double perovskite strontium nickel molybdate (No. 87), neutral Sr vacancy defect (VSr), simulation box of 40 atoms
functional: r2SCAN meta-GGA
cell spin magnetic moment: 6 Bohr magnetons
highest spin moment of any atom: 1.396 Bohr magnetons

BiSb3Se3Te3 (Cm), neutral Sb-on-Se antisite (next to 3 Bi and 3 Sb), 30-atom cell
functional: r2SCAN+D4
remark: doubtful: the moment doesn't fit the electron count, so bands are partly filled on this k-mesh
cell spin magnetic moment: 0.756 Bohr magnetons
highest spin moment of any atom: 0.061 Bohr magnetons

Li4Cl3Br (C2/m), neutral Br interstitial, under +3% of biaxial strain in the (001) plane ({311} on the underlying cubic axes), 32-atom cell
functional: optB88-vdW
cell spin magnetic moment: 1 Bohr magnetons
highest spin moment of any atom: 0.365 Bohr magnetons

beta-lithium orthophosphate (No. 31), Si replacing P (SiP), 1 out of 4
functional: revPBE
cell spin magnetic moment: 1 Bohr magnetons
highest spin moment of any atom: 0.135 Bohr magnetons

lead zirconate titanate 50/50 (No. 99), Al replacing Pb (AlPb), 1 out of 6
functional: GGA-PBE
remark: doubtful: the moment doesn't fit the electron count, so bands are partly filled on this k-mesh
cell spin magnetic moment: 0.778 Bohr magnetons
highest spin moment of any atom: 0.136 Bohr magnetons

trimagnesium diphosphide (No. 164), neutral Mg vacancy defect (VMg) (6-fold site), simulation box of 30 atoms
functional: r2SCAN meta-GGA
remark: doubtful: the moment doesn't fit the electron count, so bands are partly filled on this k-mesh
cell spin magnetic moment: 0.951 Bohr magnetons
highest spin moment of any atom: 0.049 Bohr magnetons

ordered Ga₀.₅Al₁.₅O₃ (No. 146), Hg replacing Al (HgAl) (site 3 of 3), 1 out of 12
functional: LAK
cell spin magnetic moment: 1 Bohr magnetons
highest spin moment of any atom: 0.167 Bohr magnetons

ordered In₀.₅Ga₀.₅S (No. 187), neutral In vacancy defect (VIn), simulation box of 32 atoms
functional: DFT-LDA
remark: doubtful
cell spin magnetic moment: 0.000 Bohr magnetons
highest spin moment of any atom: 0.000 Bohr magnetons

MnBi2Te4 (R-3m), neutral Mn vacancy, 28-atom cell
functional: DFT-LDA
remark: doubtful: the moment doesn't fit the electron count, so bands are partly filled on this k-mesh
cell spin magnetic moment: 13.22 Bohr magnetons
highest spin moment of any atom: 4.370 Bohr magnetons

ordered Ge₀.₅Si₂.₅N₄ (No. 6), neutral Si vacancy defect (VSi) (site 3 of 5), simulation box of 28 atoms
functional: HSE06 hybrid DFT
remark: doubtful
cell spin magnetic moment: 4 Bohr magnetons
highest spin moment of any atom: 0.679 Bohr magnetons

WZ aluminium arsenide, neutral As vacancy defect (VAs), simulation box of 36 atoms
functional: DFT-LDA
remark: doubtful
cell spin magnetic moment: 0.244 Bohr magnetons
highest spin moment of any atom: 0.012 Bohr magnetons

vanadium trifluoride (No. 167), Hf replacing vanadium (Hf_V), doped with 12.5% hafnium
functional: GGA-PBE
cell spin magnetic moment: 15 Bohr magnetons
highest spin moment of any atom: 2.018 Bohr magnetons

ordered InSe₀.₇₅S₀.₂₅ (No. 156), Hg replacing In (HgIn) (site 3 of 4), 1 out of 16
functional: HSEsol
remark: doubtful
cell spin magnetic moment: 0.500 Bohr magnetons
highest spin moment of any atom: 0.039 Bohr magnetons

Pb₂AlNbO₆ (No. 123), F replacing O (FO) (next to 2 Al), doped with 16.7% fluorine
functional: GGA-PBEsol
remark: doubtful
cell spin magnetic moment: 0.031 Bohr magnetons
highest spin moment of any atom: 0.020 Bohr magnetons

InGa4AlN6 (P3m1), Fe substituting for Ga (site 2 of 4), 25% Fe
functional: r2SCAN meta-GGA
remark: doubtful: the moment doesn't fit the electron count, so bands are partly filled on this k-mesh
cell spin magnetic moment: 4.654 Bohr magnetons
highest spin moment of any atom: 3.757 Bohr magnetons

Ni2HfTiO6 (R3), Au substituting for Ni (site 1 of 2), 1 in 8
functional: BLYP
cell spin magnetic moment: 13 Bohr magnetons
highest spin moment of any atom: 1.546 Bohr magnetons